DFT results

Within r2SCAN with spin–orbit coupling + Boltzmann transport with a constant mean free path, LuMo6Se8 [R-3] (r2SCAN structure) (remark: not checked against measurements) is found to have a transverse orbital magnetoresistance Δρ/ρ at Bλ = 100 T nm (averaged over three axes) of 1.0 %, a transverse orbital magnetoresistance Δρ/ρ at Bλ = 1000 T nm (averaged over three axes) of 36 %, a longitudinal orbital magnetoresistance Δρ/ρ at Bℓ = 100 T nm, averaged over three axes of 0.64 % and a longitudinal orbital magnetoresistance Δρ/ρ at Bℓ = 1000 T nm, averaged over three axes of 25 %.
Hf2Cd [I4/mmm] (r2SCAN structure) was studied in r2SCAN + Boltzmann transport with a constant mean free path (remark: not checked against measurements), where its transverse orbital magnetoresistance Δρ/ρ at Bλ = 100 T nm (averaged over three axes) equals 1.5 %, its transverse orbital magnetoresistance Δρ/ρ at Bλ = 1000 T nm (averaged over three axes) equals 57 %, its longitudinal orbital magnetoresistance Δρ/ρ at Bℓ = 100 T nm, averaged over three axes equals 0.78 % and its longitudinal orbital magnetoresistance Δρ/ρ at Bℓ = 1000 T nm, averaged over three axes equals 15 %.
Within r2SCAN + Boltzmann transport with a constant mean free path, Zr6CuBi2 [P-62m, no. 189] (at the r2SCAN equilibrium geometry) (remark: not checked against measurements) is found to have a transverse orbital magnetoresistance Δρ/ρ at Bλ = 100 T nm (averaged over three axes) of 0.87 %, a transverse orbital magnetoresistance Δρ/ρ at Bλ = 1000 T nm (averaged over three axes) of 30 %, a longitudinal orbital magnetoresistance Δρ/ρ at Bℓ = 100 T nm, averaged over three axes of 0.42 % and a longitudinal orbital magnetoresistance Δρ/ρ at Bℓ = 1000 T nm, averaged over three axes of 15 %.
SrPtGe3 [I4mm, no. 107] (at the r2SCAN equilibrium geometry) was studied in r2SCAN + Boltzmann transport with a constant mean free path (remark: not checked against measurements), where its transverse orbital magnetoresistance Δρ/ρ at Bλ = 100 T nm (averaged over three axes) equals 1.6 %, its transverse orbital magnetoresistance Δρ/ρ at Bλ = 1000 T nm (averaged over three axes) equals 39 %, its longitudinal orbital magnetoresistance Δρ/ρ at Bℓ = 100 T nm, averaged over three axes equals 0.65 % and its longitudinal orbital magnetoresistance Δρ/ρ at Bℓ = 1000 T nm, averaged over three axes equals 13 %.
Within r2SCAN with spin–orbit coupling + Boltzmann transport with a constant mean free path, Chevrel phase InMo6S8 (at the r2SCAN equilibrium geometry) (remark: not checked against measurements) is found to have a transverse orbital magnetoresistance Δρ/ρ at Bλ = 100 T nm (averaged over three axes) of 1.2 %, a transverse orbital magnetoresistance Δρ/ρ at Bλ = 1000 T nm (averaged over three axes) of 44 %, a longitudinal orbital magnetoresistance Δρ/ρ at Bℓ = 100 T nm, averaged over three axes of 0.71 % and a longitudinal orbital magnetoresistance Δρ/ρ at Bℓ = 1000 T nm, averaged over three axes of 17 %.
β-MoNi4 (at the r2SCAN equilibrium geometry) was studied in r2SCAN with spin–orbit coupling + Boltzmann transport with a constant mean free path (remark: not checked against measurements), where its transverse orbital magnetoresistance Δρ/ρ at Bλ = 100 T nm (averaged over three axes) equals 1.0 %, its transverse orbital magnetoresistance Δρ/ρ at Bλ = 1000 T nm (averaged over three axes) equals 32 %, its longitudinal orbital magnetoresistance Δρ/ρ at Bℓ = 100 T nm, averaged over three axes equals 0.58 % and its longitudinal orbital magnetoresistance Δρ/ρ at Bℓ = 1000 T nm, averaged over three axes equals 22 %.
Ru4Al3B2 [P4/mmm, no. 123] (at the r2SCAN equilibrium geometry) was studied in r2SCAN + Boltzmann transport with a constant mean free path (remark: not checked against measurements), where its transverse orbital magnetoresistance Δρ/ρ at Bλ = 100 T nm (averaged over three axes) equals 2.8 %, its transverse orbital magnetoresistance Δρ/ρ at Bλ = 1000 T nm (averaged over three axes) equals 69 %, its longitudinal orbital magnetoresistance Δρ/ρ at Bℓ = 100 T nm, averaged over three axes equals 0.52 % and its longitudinal orbital magnetoresistance Δρ/ρ at Bℓ = 1000 T nm, averaged over three axes equals 6.7 %.
K3Au5Pb [Imma, no. 74] (at the r2SCAN equilibrium geometry, lattice constants ordered a < c < b) was studied in PBEsol + Boltzmann transport with a constant mean free path (remark: not checked against measurements), where its transverse orbital magnetoresistance Δρ/ρ at Bλ = 100 T nm (averaged over three axes) equals 4.7 %, its transverse orbital magnetoresistance Δρ/ρ at Bλ = 1000 T nm (averaged over three axes) equals 110 %, its longitudinal orbital magnetoresistance Δρ/ρ at Bℓ = 100 T nm, averaged over three axes equals 2.7 % and its longitudinal orbital magnetoresistance Δρ/ρ at Bℓ = 1000 T nm, averaged over three axes equals 38 %.
A15 Nb3Si [Pm-3n] (r2SCAN structure) was studied in PBEsol + Boltzmann transport with a constant mean free path (remark: not checked against measurements; the lattice has imaginary phonons at 295 K in one or more functionals), where its transverse orbital magnetoresistance Δρ/ρ at Bλ = 100 T nm (averaged over three axes) equals 2.4 %, its transverse orbital magnetoresistance Δρ/ρ at Bλ = 1000 T nm (averaged over three axes) equals 50 %, its longitudinal orbital magnetoresistance Δρ/ρ at Bℓ = 100 T nm, averaged over three axes equals 1.1 % and its longitudinal orbital magnetoresistance Δρ/ρ at Bℓ = 1000 T nm, averaged over three axes equals 16 %.
primitive tetragonal LuRh4B4 (at the r2SCAN equilibrium geometry) was studied in r2SCAN + Boltzmann transport with a constant mean free path (remark: not checked against measurements), where its transverse orbital magnetoresistance Δρ/ρ at Bλ = 100 T nm (averaged over three axes) equals 1.8 %, its transverse orbital magnetoresistance Δρ/ρ at Bλ = 1000 T nm (averaged over three axes) equals 37 %, its longitudinal orbital magnetoresistance Δρ/ρ at Bℓ = 100 T nm, averaged over three axes equals 0.92 % and its longitudinal orbital magnetoresistance Δρ/ρ at Bℓ = 1000 T nm, averaged over three axes equals 18 %.
Within PBEsol + Boltzmann transport with a constant mean free path, LuCuSn [P63/mmc] (r2SCAN structure) (remark: not checked against measurements) is found to have a transverse orbital magnetoresistance Δρ/ρ at Bλ = 100 T nm (averaged over three axes) of 1.4 %, a transverse orbital magnetoresistance Δρ/ρ at Bλ = 1000 T nm (averaged over three axes) of 45 %, a longitudinal orbital magnetoresistance Δρ/ρ at Bℓ = 100 T nm, averaged over three axes of 0.34 % and a longitudinal orbital magnetoresistance Δρ/ρ at Bℓ = 1000 T nm, averaged over three axes of 7.1 %.
Within r2SCAN + Boltzmann transport with a constant mean free path, YRh3Si2 [P6/mmm, no. 191] (at the r2SCAN equilibrium geometry) (remark: not checked against measurements) is found to have a transverse orbital magnetoresistance Δρ/ρ at Bλ = 100 T nm (averaged over three axes) of 1.8 %, a transverse orbital magnetoresistance Δρ/ρ at Bλ = 1000 T nm (averaged over three axes) of 32 %, a longitudinal orbital magnetoresistance Δρ/ρ at Bℓ = 100 T nm, averaged over three axes of 0.67 % and a longitudinal orbital magnetoresistance Δρ/ρ at Bℓ = 1000 T nm, averaged over three axes of 12 %.